DFT results

Formula; Symmetry; System; Functional; Remark; Theoretical strength σ_th without Poisson contraction (uniaxial strain, first Cauchy stress peak) [GPa]; Engineering tensile strain at peak stress [%]
boron arsenide; F-43m; under uniaxial strain perpendicular to (111), in-plane lattice parameters fixed; RPBE; not checked against measurements; 24.6; 14.2